Calculated properties

Q: What does LDA give for FePdCu2 (I-4m2) (spins 120° spiral)?
A: The net spin moment is 0.00 μ_B/atom.

Task: estimate the r2SCAN result for Fe5PtPdNi (Amm2, orthorhombic) (+1% biaxial strain in the (001) plane, other dimensions held).
Answer: density of electronic states g(E) within roughly 0.2 eV on either side of the Fermi level 0.676 states/eV per atom, DOS spin polarization near EF -60.90 % and largest atomic spin magnetic moment 3.023 μ_B

Task: estimate the MN12-SX result for InAlTe2 (I4/mcm, tetragonal).
Answer: calculated lowest direct band-gap energy E_dir 1.207 eV

Task: estimate the PBEsol result for YTaN2O (Ima2, orthorhombic).
Answer: harmonic average of the effective mass of holes over crystal directions 1.584 mₑ, isotropic shear modulus μ (Hill approximation) 107.2 GPa, Young's modulus E in the Hill approximation 277.6 GPa, structural energy difference relative to the P21/c form 34.54 meV/atom and Poisson's ratio νH in the Hill approximation 0.295

Q: What does PBEsol give for Sc3NiZn2 (P4/mmm, tetragonal)?
A: The mass density is 5.271 g cm⁻³, the mean nearest-neighbour (NN) spacing is 2.781 Å, the cell parameter a is 3.218 Å, the c is 9.863 Å and the ⟨dNN⟩ (Ni site, 8-fold coordination) is 2.728 Å.

Task: estimate the r²SCAN+D3(BJ) result for SbGaSeTe2 (R3m, rhombohedral).
Answer: density of electronic states g(E) within roughly 0.2 eV on either side of the Fermi level 0.100 states/eV per atom

Task: estimate the r2SCAN result for Rb3K2AuSb2 (R-3m).
Answer: me* 0.22 mₑ

Q: What does PBEsol give for In2Al3PAs4 (Imm2) (remark: without LO-TO splitting)?
A: The maximum zone-center phonon frequency (no LO-TO splitting) is 392 cm^-1.

Q: What does RPA@PBEsol give for MnGe (P6/mmm, hexagonal) (no spin) (remark: doubtful: it includes the strain energy of another functional's geometry)?
A: The energy relative to the FM-initialized state is 236.9 meV per Mn atom.

Q: What does PBEsol give for ZrNi7 (P-6m2, hexagonal)?
A: The formation energy from the elements is -0.15 eV per atom.

Q: What does PBEsol give for Mn2NiPdAl4 (Pmmm, orthorhombic) (+3% biaxial strain in the (001) plane)?
A: The atomic volume is 13.2 A^3/atom.

Task: estimate the r2SCAN result for D019 Ti3In (P63/mmc) (-1% uniaxial strain along [1-100]).
Answer: calculated band gap 0.00 eV